Computed values

When orthorhombic LaIrPd (Imma) (biaxially strained by +4.5% in the (001) plane) is calculated with DFT (PBEsol), the N(E) within ~0.2 eV of EF is 0.610 states/eV per atom, the E_strain is 31.68 meV atom⁻¹ and the average in-plane normal stress (+ tensile, − compressive) is 5.470 GPa.
We ran DFT (PBEsol) on rhombohedral TaWZr2C4 (R-3m) (cell parameters taken from VWZr2C4) and found that its N(E) within ~0.2 eV of EF is 0.287 states/eV per atom.